DFT results

amorphous InGaZnO4 (cooled at 270 K/ps), In atom (bonded to 5 O at 2.08 to 2.18 Å), defect-free, quenched sample 4 / LAK on r²SCAN geometries (remark: such values missed their lab check, which had only other elements; a learned potential made the glass) / ¹¹⁵In NQCC (C_Q) 222 MHz
a-In–Ga–Zn–O with cation ratio In:Ga:Zn = 4:2:3, In atom (bonded to 5 O; 3.86 Å from the defect) at interstitial H (charge -1; as H on metal; nearest metals In at 1.8 Å, In at 2.2 Å, Zn at 2.4 Å, In at 2.5 Å and In at 3.1 Å) / r²SCAN (remark: such values missed their lab check, which had only other elements; a learned potential made the glass; usually not the lowest form at this charge) / ¹¹⁵In NQCC (C_Q) -129 MHz / quadrupolar asymmetry parameter η_Q 0.56
amorphous In2O3, In atom (bonded to 6 O; to 5 O without the defect; 3.65 Å from the defect) at an O vacancy holding two H (charge 0; as two H on metals; the missing O was bonded to 4 In; nearest metals In at 1.8 Å, In at 2.4 Å, In at 2.5 Å, In at 3.1 Å and In at 3.7 Å) / LAK on r²SCAN geometries (remark: such values missed their lab check, which had only other elements; a learned potential made the glass) / ¹¹⁵In NQCC (C_Q) -308 MHz
amorphous In-Ga-Zn oxide (In:Ga:Zn = 5:1:6), In atom (neighbours O at 2.13, 2.22, 2.25, 2.26 and 2.31 Å; H at 1.89 Å; nearest metal Zn at 3.15 Å; 1.89 Å from the defect) at interstitial H (charge -1; as H on metal; nearest metals In at 1.9 Å, In at 2.0 Å, In at 2.2 Å, Zn at 2.9 Å and In at 3.5 Å) / r²SCAN (remark: such values missed their lab check, which had only other elements; a learned potential made the glass; usually not the lowest form at this charge; includes a lasting rearrangement of the glass) / ¹¹⁵In NQCC (C_Q) -173 MHz / quadrupolar asymmetry parameter η_Q 0.11
amorphous In-Ga-Zn oxide (In:Ga:Zn = 2:1:1), In atom (bonded to 5 O; 3.90 Å from the defect) at an O vacancy holding one H (charge -1; as H on metal; the missing O was bonded to 1 In and 2 Ga; nearest metals Ga at 1.8 Å, In at 2.1 Å, Ga at 2.7 Å, In at 3.2 Å and Zn at 3.3 Å) / LAK on r²SCAN geometries (remark: such values missed their lab check, which had only other elements; a learned potential made the glass; it may ionize in a larger cell; metals trap two of the electrons, and in HSE06 such forms are almost never as stable as charge +1; includes a lasting rearrangement of the glass) / ¹¹⁵In NQCC (C_Q) -259 MHz
amorphous In-Ga oxide (In:Ga = 1:1), In atom (bonded to 5 O at 2.08 to 2.21 Å), defect-free, quenched sample 3 / r²SCAN (remark: such values missed their lab check, which had only other elements; a learned potential made the glass) / ¹¹⁵In NQCC (C_Q) -148 MHz / quadrupolar asymmetry parameter η_Q 0.58
amorphous In-Ga-Zn oxide (In:Ga:Zn = 10:1:1), In atom (neighbours O at 2.01, 2.09, 2.09, 2.41 and 2.41 Å; nearest metal In at 3.14 Å; 2.48 Å from the defect) at an O vacancy (charge +2; the missing O was bonded to 2 In, 1 Ga and 1 Zn; nearest metals Zn at 1.9 Å, In at 2.3 Å, In at 2.5 Å, Ga at 2.5 Å and Ga at 3.6 Å) / LAK on r²SCAN geometries (remark: such values missed their lab check, which had only other elements; a learned potential made the glass) / ¹¹⁵In NQCC (C_Q) -382 MHz / quadrupolar asymmetry parameter η_Q 0.61
amorphous In-Ga oxide (In:Ga = 3:1), In atom (bonded to 7 O; to 6 O without the defect; 3.54 Å from the defect) at interstitial H (charge -1; as a hydroxyl; nearest metals In at 2.6 Å, In at 2.6 Å, In at 2.6 Å, In at 2.8 Å and In at 3.1 Å) / LAK on r²SCAN geometries (remark: such values missed their lab check, which had only other elements; a learned potential made the glass; it may ionize in a larger cell; metals trap two of the electrons, and in HSE06 such forms are almost never as stable as charge +1; includes a lasting rearrangement of the glass) / ¹¹⁵In NQCC (C_Q) 155 MHz
a-In–Ga–Zn–O with cation ratio In:Ga:Zn = 3:1:1, In atom (bonded to 5 O; 3.51 Å from the defect) at an O vacancy holding one H (charge +1; as H on metal; the missing O was bonded to 1 In and 3 Zn; nearest metals Zn at 2.0 Å, Zn at 2.1 Å, Zn at 2.4 Å, In at 2.5 Å and In at 3.0 Å) / LAK on r²SCAN geometries (remark: such values missed their lab check, which had only other elements; a learned potential made the glass; the sign means little, as η is near 1) / ¹¹⁵In NQCC (C_Q) 149 MHz
amorphous oxide of In and Zn in the atomic ratio 1:3, In atom (bonded to 5 O; 2.90 Å from the defect) at interstitial H (charge -1; as H on metal; nearest metals Zn at 1.7 Å, Zn at 1.7 Å, Zn at 2.9 Å, In at 2.9 Å and Zn at 3.1 Å) / r²SCAN (remark: such values missed their lab check, which had only other elements; a learned potential made the glass; usually not the lowest form at this charge) / ¹¹⁵In NQCC (C_Q) 302 MHz / quadrupolar asymmetry parameter η_Q 0.76
a-In–Ga–Zn–O with cation ratio In:Ga:Zn = 3:1:2, In atom (bonded to 6 O at 2.09 to 2.26 Å), quenched structure 2, no defects / r²SCAN (remark: such values missed their lab check, which had only other elements; a learned potential made the glass; the sign means little, as η is near 1) / ¹¹⁵In NQCC (C_Q) 122 MHz / quadrupolar asymmetry parameter η_Q 0.95
amorphous In-Ga-Zn oxide (In:Ga:Zn = 4:1:1), In atom (with a share of the trapped electrons; neighbours O at 2.16, 2.22, 2.25, 2.27 and 2.61 Å; nearest metal In at 2.73 Å; 5.83 Å from the defect) at an O vacancy holding one H (charge -1; as H on metal; the missing O was bonded to 3 In and 1 Zn; nearest metals Zn at 1.6 Å, In at 2.1 Å, In at 2.2 Å, In at 3.6 Å and In at 3.7 Å) / LAK on r²SCAN geometries (remark: such values missed their lab check, which had only other elements; a learned potential made the glass; it may ionize in a larger cell; metals trap two of the electrons, and in HSE06 such forms are almost never as stable as charge +1; includes a lasting rearrangement of the glass) / ¹¹⁵In NQCC (C_Q) -259 MHz / quadrupolar asymmetry parameter η_Q 0.75